First-principles data

r²SCAN with HSE06 band edges predicts that vanadium replacing Ca in Ca<sub>3</sub>SiO (Imma) (site 8g at 0.25 0.52 0.25) has a N<sub>unpaired</sub> (q = 0) of 3.
r²SCAN+rVV10 with HSE06 band edges predicts that F on C's site in Sc2CF2 (P-3m1) (remark: further charges may be stable) has a N<sub>unpaired</sub> (q = +3) of 0.00 and a N<sub>unpaired</sub> (q = +2) of 1.
r²SCAN with HSE06 band edges predicts that S replacing O in AuOF (R-3) has a N<sub>unpaired</sub> (q = +1) of 1 and a N<sub>unpaired</sub> (q = 0) of 0.00.
r²SCAN with HSE06 band edges predicts that Sb replacing Sn in ordered Cu<sub>2</sub>Cd<sub>0.5</sub>Zn<sub>0.5</sub>SnS<sub>4</sub> (P-42m) (site 1d at 0.5 0.5 0) has a N<sub>unpaired</sub> (q = +1) of 0.00, a N<sub>unpaired</sub> (q = 0) of 1 and a N<sub>unpaired</sub> (q = -1) of 0.00.
r²SCAN with HSE06 band edges gives Ag replacing Si in β-trisilicon tetranitride (P6<sub>3</sub>/m) a N<sub>unpaired</sub> (q = +1) of 2, a N<sub>unpaired</sub> (q = -2) of 1 and a N<sub>unpaired</sub> (q = -3) of 0.00.
r²SCAN+rVV10 with HSE06 band edges predicts that S on P's site in Sr3ScP3 (P21/c) (site 4e at 0.38 0.08 0.66) (remark: further charges may be stable) has a N<sub>unpaired</sub> (q = +1) of 0.00 and a N<sub>unpaired</sub> (q = 0) of 1.
r²SCAN with HSE06 band edges predicts that a missing N atom in Sr<sub>5</sub>Ti<sub>2</sub>N<sub>6</sub> (C2/c) (site 8f at 0.06 0.48 0.38) has a N<sub>unpaired</sub> (q = +2) of 1, a N<sub>unpaired</sub> (q = +1) of 0.00 and a N<sub>unpaired</sub> (q = 0) of 1.
r²SCAN+rVV10 with HSE06 band edges gives As vacancy in Rb2Mg5As4 (Cmcm) (site 8f at 0 0.27 0.1) a N<sub>unpaired</sub> (q = +2) of 1, a N<sub>unpaired</sub> (q = +1) of 0.00 and a N<sub>unpaired</sub> (q = 0) of 1.